Calculated properties

We ran r2SCAN on r2SCAN+rVV10 geometries on a surface Ta atom (bonded to H and 5 N; 0.6 Å below the adsorbate-free surface's top heavy atom; one of 3 alike) beside reacted SiH3Cl (split into SiH2 (on N and Ta), H (on Ta) and Cl (on Ta)) on TaN(100) (cubic, clean, distorted) (coverage = 0.65/nm2) (remark: the thin slab distorts; the surface is metastable, as it has a lower form; other products may be lower) and found that its Ta Bader charge (ground state) is 1.73 e, its Bader charge on Ta in the core-hole state, including the charge of the hole is 1.21 e and its max–min spread in initial-state Ta 4f7/2 chemical shifts among like atoms is 0.17 eV. When a surface Ta atom (bonded to H and 10 Ta, and to C of the adsorbate; 0.1 Å above the adsorbate-free surface's top heavy atom; one of 3 alike) beside reacted MgCp2 (split into C10H8Mg (on Ta) and 2 × H (on Ta)) on clean (110) surface of tantalum (coverage = 0.81/nm2) is calculated with r2SCAN on r2SCAN+rVV10 geometries (remark: other products may be lower), the Ta Bader charge (ground state) is 0.43 e, the Bader charge on Ta in the core-hole state, including the charge of the hole is -0.29 e and the max–min spread in initial-state Ta 4f7/2 chemical shifts among like atoms is 0.08 eV. We ran r²SCAN on a Ta atom (bonded to 6 N at 2.15 to 2.29 Å; 2.0 Å into the electrode from the electrode's outer plane) in a stack of amorphous Al2O3 sandwiched between TaN(001) electrodes (remark: one small model of the interface; the stack has a lower, rebuilt form) and found that its Ta Bader charge (ground state) is 1.61 e. We ran r²SCAN on Ti-site Ta (Ta_{Ti}) in TiAlN2 [I41/amd] (atomically ordered alloy) and found that its Bader charge on Ta is 2.15 e, its magnetic moment on the Ta atom is 0 Bohr magnetons, its defect relaxation volume is 3.1 Å³ and its nearest Ta–N separation is 2.10 Å.